- Li2SnSe3 in #9, p-type conduction: r²SCAN with spin–orbit coupling Seebeck coefficient at 900 K and a carrier concentration of 1e+18 cm⁻³ 690 μV K⁻¹, Seebeck coefficient at 900 K and a carrier concentration of 1e+19 cm⁻³ 492 μV K⁻¹, Seebeck coefficient at 900 K and a carrier concentration of 1e+20 cm⁻³ 298 μV K⁻¹, Seebeck coefficient at 900 K and a carrier concentration of 1e+21 cm⁻³ 128 μV K⁻¹
- KSrNb2O6F in Immm, holes: r²SCAN with spin–orbit coupling Seebeck coefficient at 900 K and a carrier concentration of 1e+18 cm⁻³ 718 μV K⁻¹, Seebeck coefficient at 900 K and a carrier concentration of 1e+19 cm⁻³ 520 μV K⁻¹, Seebeck coefficient at 900 K and a carrier concentration of 1e+20 cm⁻³ 323 μV K⁻¹, Seebeck coefficient at 900 K and a carrier concentration of 1e+21 cm⁻³ 132 μV K⁻¹
- RbSmSe2 in #166, p-type conduction: hybrid DFT (HSE06) Seebeck coefficient at 900 K and a carrier concentration of 1e+18 cm⁻³ 691 μV K⁻¹, Seebeck coefficient at 900 K and a carrier concentration of 1e+19 cm⁻³ 493 μV K⁻¹, Seebeck coefficient at 900 K and a carrier concentration of 1e+20 cm⁻³ 298 μV K⁻¹, Seebeck coefficient at 900 K and a carrier concentration of 1e+21 cm⁻³ 135 μV K⁻¹
- SmMgGa in #189, n-type carriers: r²SCAN with spin–orbit coupling (remark: The undoped crystal's own electrons and holes change the coefficient by 10 μV/K or more up to 10²¹ per cm³ at 300 K, up to 10²¹ at 600 K and up to 10²¹ at 900 K, and the second set's often at heavier doping and lower temperature too. Those values hang on the overlap, and on giving electrons and holes the same relaxation time. r2SCAN can close a real gap. In the DFT code and without spin-orbit coupling, HSE06 gives these bands no gap) Seebeck coefficient at 900 K and a carrier concentration of 1e+18 cm⁻³ -35 μV K⁻¹, Seebeck coefficient at 900 K and a carrier concentration of 1e+19 cm⁻³ -36 μV K⁻¹, Seebeck coefficient at 900 K and a carrier concentration of 1e+20 cm⁻³ -43 μV K⁻¹, Seebeck coefficient at 900 K and a carrier concentration of 1e+21 cm⁻³ -71 μV K⁻¹